{"compound": "α-quartz SiO2", "space_group": "P3221, #154", "system": "Cd(Si) center, charge -1, spin 1/2, about C1 symmetry, nucleus: O with 2 Si at 1.60 to 1.62 Å, 2.55 Å from the atom with the most spin", "method": "r²SCAN on HSE06 geometries", "remark": "in a test radical the isotropic part was over 25% off the all-electron value", "¹⁷O isotropic hyperfine coupling constant [MHz]": -6.33, "anisotropic part b of the ¹⁷O hyperfine interaction (A∥ = a_iso + 2b) [MHz]": -11.5}